Calculated properties

A surface Zn atom (bonded to 3 O, and to I of the adsorbate; 0.8 Å below the adsorbate-free surface's top heavy atom) beside reacted SiH2I2 (split into SiH2 (on O), I (on Zn) and I (on In)) on non-crystalline InGaZnO<sub>4</sub> carrying 6.9 OH per nm² of surface (adsorbed at an areal density of 0.86/nm²) was studied in r²SCAN ΔSCF on r²SCAN+rVV10 geometries (remark: its lab check passed, but had no case like this; one small patch, and a learned potential made the glass; the surface is metastable, as it has a lower form; its calibration, in a metal, may not carry over; other products may be lower), where its Zn 2p3/2 core-electron binding energy (CEBE) from the adsorbate-free substrate's vacuum level on a scale anchored to one measured line equals 1026.36 eV.
An N atom (in a molecule with no bond to the surface; bonded to N and C; accepting an H bond from O) of intact adsorbed benzotriazole on non-crystalline SiO<sub>2</sub> carrying 4.1 OH per nm² of surface (adsorbed at an areal density of 0.69/nm²) was studied in r²SCAN+rVV10 (remark: one small patch, and a learned potential made the glass; the surface is metastable, as it has a lower form), where its internuclear distance of the nitrogen-nitrogen bond equals 1.30 Å, its r(N-C) equals 1.37 Å, its H···acceptor distance of the hydrogen bond accepted from O equals 1.69 Å and its height along the surface normal, measured from the adsorbate-free slab's topmost heavy atom equals 0.2 Å.